Calculated properties

Crystal & Case & Method & Remark & Transition-state energy relative to that on the clean surface, both referenced to the gas phase [eV] \\
\hline
reaction Cu(dmap)2* → Cu(dmap)* + dmap* on Al-terminated θ-CuAl2(001) precovered with 1.1 dmap per nm² & 1.83 nm² cell, dmap: 1-dimethylamino-2-propoxide & r2SCAN+rVV10//rev-vdW-DF2 & the same calculation in rev-vdW-DF2 missed its lab check on clean surfaces' barriers; the surface itself rearranges; it binds differently on the clean surface & 0.59 \\